{"formula": "Si substituting for Al at the Σ11 (113)[1-10] symmetric tilt grain boundary in L12 Al3Sc", "case": "solute coverage 0.9 atoms/nm²", "xc": "PBEsol", "remark": "not checked against measurements", "ΔE_seg, most stable site, referenced to the like site in bulk Al3Sc (negative for binding) [eV]": -0.28}